{"compound": "α-cristobalite SiO2(101) with 4.9 single silanols per nm²", "system": "band of the Si-O stretch of OH bonded to Si (mixed with the motion of the slab's own bonds; the lower in wavenumber of 2 such; one mode per cell) at the reacting site after the step O-SiMe3* + ZrCl4 → O-ZrCl3* + SiMe3Cl (earlier: SiMe3(NMe2) binds at O-H and loses NMe2 as HNMe2), 1.6 nm² cell", "method": "r2SCAN+rVV10", "remark": "the product may have lower forms", "average length of the stretching bonds [Å]": 1.633, "Cartesian interatomic force constant along the bond [eV/Å²]": 25.5, "relative contribution of the named vibration to the band [%]": 73}